Computed values

Crystal	Space group	System	Theory	Volume [Å³/atom]
TaWMo2Se8	Pmm2	+1% equibiaxial strain in (010)	PBE+D3(BJ)	20.4